Calculated properties

crystal & case & method & remark & +2/0 trap level above the valence band edge of amorphous InGa3Zn2O8 [eV] \\
\hline
near-interfacial V_O in an amorphous HfO2/InGa3Zn2O8 bilayer, both layers amorphous & 6.3 Å deep in the a-InGa3Zn2O8 layer measured from interface 2, bonded to 3 Ga and 1 Zn & TASK & one site in one model; a nearby site is lower; a lower state of another sort isn't counted; a lower structure may be missing; the same calculation in HSE06 missed its lab check & 1.28 \\